Simulation summary

Calculations on the aqueous cleavage of the Si-N bond of Si(NHSiH3)(OH)2-NHSiH3 (a cluster model of silicon nitride) by HF with H3O⁺ (3 further explicit waters, etchant at 1 mol/L, its parts already together, associative path) with PBE0-D3(BJ)/SMD//B3LYP-D4 (remark: this method missed its lab check; no saddle was found, so a constrained structure stands in for it) yield a Gibbs energy of the third transition state relative to the separated reactants (Si-N breaks, 25 °C) of -9.6 kJ/mol.

With LC-ωPBE-D3(BJ)/SMD//B3LYP-D4, we obtain for the aqueous reaction SiF3-NHSiH3 + OH⁻ (Si–N scission, SiN_x cluster model) (associative attack at 1 molar etchant, with 4 more water molecules included explicitly) (remark: this method missed its lab check; in ωB97M-V/SMD it lies below a neighboring minimum, so is no barrier from that side) a Gibbs energy of the third transition state relative to the separated reactants (H transfer, 25 °C) of -26.8 kJ/mol and a Gibbs energy of the fourth transition state relative to the separated reactants (Si-N breaks, 25 °C) of -37.7 kJ/mol.

Calculations on the NH3-facilitated reaction of water with SiH2F-SiH3 (a silicon cluster model) that breaks the Si–Si bond in aqueous solution (associative attack at 1 molar etchant, with 3 more water molecules included explicitly) with r²SCAN-D4/SMD//B3LYP-D4 (remark: this method missed its lab check; in ωB97M-V/SMD it lies below a neighboring minimum, so is no barrier from that side) yield a Gibbs energy of the third transition state relative to the separated reactants (H transfer, 25 °C) of 14.8 kJ/mol.

Calculations on the aqueous cleavage of the Si-O bond of Si(OSiH3)2(OH)-OH (a cluster model of SiO2) by HF2⁻ with NH4⁺ (3 further explicit waters, etchant at 1 mol/L, its parts already together, associative path) with ωB97M-V/SMD//B3LYP-D4 (remark: this method missed its lab check) yield a Gibbs energy of the third transition state relative to the separated reactants (Si-O breaks, 25 °C) of 33.5 kJ/mol and a Gibbs energy of the product complex relative to the separated reactants (25 °C) of 13.1 kJ/mol.

With ωB97M-V/C-PCM//B3LYP-D4, we obtain for the wet-etch step in which aqueous HF2⁻ breaks the Ta-O bond of the Ta2O5 cluster model TaO(OH)2-OTaO(OH)2 (no extra explicit H2O, [etchant] = 1 M, pathway where the new group coordinates to the metal first) (remark: this method missed its lab check; no saddle was found, so a constrained structure stands in for it; includes the metal's uptake of water; the metal may hold too few waters; with so few waters the separated reactants lie too high, so the etchant seems too reactive; forms with a further bridge, which can be much lower, were left out) a Gibbs energy of the third transition state relative to the separated reactants (Ta-O breaks, 25 °C) of -76.2 kJ/mol.

Calculations on the reaction Si(SiH3)F2-SiH3 + F⁻ (Si-Si cleavage, aqueous, Si cluster model) (A-type (associative) path, +1 explicit H2O, 1 M etchant) with ωB97M-V/SMD//B3LYP-D4 (remark: this method missed its lab check; no saddle was found, so a constrained structure stands in for it; with so few waters the separated reactants lie too high, so the etchant seems too reactive) yield a Gibbs energy of the third transition state relative to the separated reactants (Si-O forms and H transfer, 25 °C) of 6.8 kJ/mol.

Calculations on acid hydrolysis of the Si–N bond in the silicon nitride cluster model Si(NHSiH3)2(NH2)-NHSiH3 by H3O⁺ in aqueous solution (associative attack at 1 molar etchant, with 3 more water molecules included explicitly) with LC-ωPBE-D3(BJ)/SMD//B3LYP-D4 (remark: this method missed its lab check; in ωB97M-V/SMD it lies below a neighboring minimum, so is no barrier from that side) yield a Gibbs energy of the third transition state relative to the separated reactants (2 H transfers, 25 °C) of 13.0 kJ/mol.

With LC-ωPBE-D3(BJ)/SMD//B3LYP-D4, we obtain for Si-Si bond cleavage by aqueous HF in the Si(OH)3-Si(SiH3)(GeH3)2 cluster model of SiGe (associative attack at 1 molar etchant, with 3 more water molecules included explicitly) (remark: this method missed its lab check; in ωB97M-V/SMD it lies below a neighboring minimum, so is no barrier from that side) a Gibbs energy of the third transition state relative to the separated reactants (H transfer, 25 °C) of 50.8 kJ/mol.